Computed values

polar orthorhombic (Pca21) HfO2 with Mg on 3.12% of the cation sites and compensating vacancies on 1.56% of the O sites, (001) film at -1% biaxial strain, one quasi-random Hf31MgO63 cell, single domain, axis 1 the long one and 3 along the polarization as counted from fluorite by DFT-r2SCAN (remark: not checked against measurements) => piezoelectric tensor component e33 -0.82 C m⁻², piezoelectric tensor component e31 -1.21 C m⁻², piezoelectric tensor component e32 -1.35 C m⁻², piezoelectric tensor component e15 -0.16 C m⁻², piezoelectric tensor component e24 0.68 C m⁻²